DFT results

According to PBEsol, CsF6KSe (#149) has a strong optical absorption onset E_onset at 10 μm⁻¹ of 4.577 eV, a reflectance at 589 nm of 5.780 %, an index of refraction at 589 nm of 1.633, an extinction coefficient at 589 nm of 0.000, an index of refraction at 193 nm of 1.861 and an extinction coefficient at 193 nm of 0.041.
According to PBEsol, Sr6In2O (Fm-3m) has a compression modulus of 29 GPa.
According to PBEsol, Pt3Al5 (C2/m) has a volume per atom of 15.0 Å^3/atom.
At the TASK level, BiFeO6SnSr (#146) (remark: not the ground state) shows a total magnetic moment per atom of 0.50 μB/atom.
At the HSE06 level, Al4IrRh3 (#123) shows an electronic density of states near the Fermi level (within about 0.2 eV) of 0.161 states/eV per atom.
According to r2SCAN, AuHfPd (#107) has a single-crystal elastic constant C13 of 125.2 GPa, a single-crystal elastic constant C33 of 309.9 GPa, a single-crystal elastic constant C44 of 70.87 GPa and a Voigt-Reuss-Hill Poisson ratio ν_VRH of 0.335.
At the HSE06 level, Cd3PbS2Se2 (#1) (Cm order with 54% unlike pairs) (remark: doubtful: it includes the strain energy of another functional's geometry) shows a configurational energy relative to the ordered Cm structure containing 64% unlike pairs of 20.37 meV atom⁻¹.
According to WC, Br2GeI2Rb2 (#139) has a directionally averaged hole effective mass (harmonic mean) of 0.139 m0, a single-crystal elastic constant C11 of 47.37 GPa, a single-crystal elastic constant C12 of 8.22 GPa, a single-crystal elastic constant C13 of 6.93 GPa and a single-crystal elastic constant C33 of 34.10 GPa.
At the mBJ level, In4O8Si (#12) (at 8 GPa) shows an electron band mass of 0.33 m0.
According to HSE06+D3, CTe2 (Pbcn) (+2.4% biaxial strain in the (001) plane) (remark: doubtful) has an electron band mass of 0.80 m0.
According to optB88-vdW, Mo4Ta (#12) has an electronic density of states near the Fermi level (within about 0.2 eV) of 0.533 states/eV per atom.
According to r2SCAN, CGa2S (#122) (remark: doubtful) has a volume per atom of 15.8 Å^3/atom.
According to LDA, Tl2SbBi (F-43m) has an electronic density of states near the Fermi level (within about 0.4 eV) of 0.222 states/eV per atom.
According to r2SCAN, GePb4S2Se3 (#166) (remark: doubtful) has a directionally averaged hole effective mass (harmonic mean) of 0.125 m0.
At the N12 level, CoGa2Hf (#63) (+2% biaxial strain in the (100) plane) shows a calculated band-gap energy of 0.00 eV.
At the PBEsol level, a sheet of Ga4S2SeTe (-1.5% uniaxial strain along a shortest lattice vector) (remark: doubtful) shows an electron affinity of 3.96 eV.
According to HSEsol, TiCr2TaC2 (P63/mmc) (remark: doubtful: the cells may be in different spin or electronic states, so their differences needn't come from the stated change) has an electronic density of states near the Fermi level (within about 0.4 eV) of 0.540 states/eV per atom.
According to MACE-MPA-0 (machine-learned potential), As3CsHgO6 (#146) has a single-crystal elastic constant C44 of 4.84 GPa, a Voigt-Reuss-Hill Poisson ratio ν_VRH of 0.414, a longitudinal sound velocity v_l (polycrystalline) of 2.522 km s⁻¹, a polycrystalline transverse sound velocity of 0.965 km s⁻¹ and a Debye characteristic temperature from elastic data of 117.2 K.
According to SCAN0, Cu2NaS4Sb (#121) has a calculated minimum direct band gap of 2.168 eV.
At the rVV10 level, In2N3P3Sb4 (#156) (on the lattice of Ga2Sb4N3P3) shows a nearest-neighbor distance averaged over all atoms of 2.380 Å and a mean first-shell distance ⟨R⟩ for the In site of 2.435 Å.
According to PET-OMAD-S (machine-learned potential), Ti3Mo5 (Imm2) has a polycrystalline shear modulus in the Voigt-Reuss-Hill approximation of 44.75 GPa, a modulus of elasticity (Hill average) of 124.1 GPa, a Voigt-Reuss-Hill Poisson ratio ν_VRH of 0.387, a longitudinal sound velocity v_l (polycrystalline) of 5.362 km s⁻¹, a polycrystalline transverse sound velocity of 2.303 km s⁻¹ and a Debye characteristic temperature from elastic data of 311.9 K.
According to TM, CoHf2Si2 (#12) has an electronic density of states near the Fermi level (within about 0.2 eV) of 0.636 states/eV per atom.
At the SevenNet-l3i5 (machine-learned potential) level, Co2O8Ti3 (#12) (remark: without LO-TO splitting) shows a highest Γ-point phonon frequency of 655 cm⁻¹.
According to HSE06, PbSe3TeZn3 (#25) has a calculated minimum direct band gap of 2.488 eV.